We ran r2SCAN meta-GGA on a Ga atom (bonded to 4 O; 3.76 Å from the defect) at interstitial H (charge +1; as a hydroxyl; nearest metals Zn at 2.3 Å, Zn at 2.4 Å, In at 2.5 Å, Ga at 2.7 Å and Ga at 3.4 Å) in low-density amorphous structure of InGaZnO4 at 5.53 grams per cubic centimetre (remark: such values missed their lab check; a learned potential made the glass) and found that its quadrupole interaction constant C_Q of the ⁷¹Ga nucleus is 15.8 MHz and its ηQ is 0.31.
When a Ga atom (bonded to 4 O; 3.86 Å from the defect) at an O vacancy holding one H (charge +1; as H on metal; the missing O was bonded to 2 In and 2 Ga; nearest metals In at 2.0 Å, Ga at 2.3 Å, In at 2.3 Å, Ga at 2.4 Å and In at 2.9 Å) in amorphous InGaZnO_x (In/Ga/Zn molar ratio 3/2/1) is calculated with LAK on r²SCAN geometries (remark: such values missed their lab check; a learned potential made the glass; the sign means little, as η is near 1), the quadrupole interaction constant C_Q of the ⁷¹Ga nucleus is -14.9 MHz.
When a Ga atom (bonded to 4 O; to 5 O without the defect; 3.81 Å from the defect) at an O vacancy (charge 0; the missing O was bonded to 3 Ga; nearest metals Ga at 1.6 Å, Ga at 1.6 Å, Ga at 3.0 Å, Ga at 3.1 Å and Ga at 3.8 Å) in amorphous Ga2O3 is calculated with HSE06 on r²SCAN geometries (remark: such values missed their lab check; a learned potential made the glass), the quadrupole interaction constant C_Q of the ⁷¹Ga nucleus is -26.6 MHz.
When a Ga atom (bonded to 4 O at 1.80 to 1.86 Å) in amorphous InGaZnO_x (In/Ga/Zn molar ratio 3/1/2) (defect-free, melt-quenched sample 3) is calculated with r²SCAN with semicore states (remark: such values missed their lab check; a learned potential made the glass), the quadrupole interaction constant C_Q of the ⁷¹Ga nucleus is -11.9 MHz.
When a Ga atom (bonded to 5 O at 1.84 to 2.16 Å) in amorphous InGaZnO_x (In/Ga/Zn molar ratio 1/3/2) (defect-free, melt-quenched sample 4) is calculated with r²SCAN with semicore states (remark: such values missed their lab check; a learned potential made the glass), the quadrupole interaction constant C_Q of the ⁷¹Ga nucleus is 23.9 MHz.
When a Ga atom (bonded to 5 O at 1.90 to 2.02 Å) in amorphous InGaZnO_x (In/Ga/Zn molar ratio 2/3/1) (defect-free, melt-quenched sample 2) is calculated with r²SCAN with semicore states (remark: such values missed their lab check; a learned potential made the glass), the quadrupole interaction constant C_Q of the ⁷¹Ga nucleus is 17.1 MHz.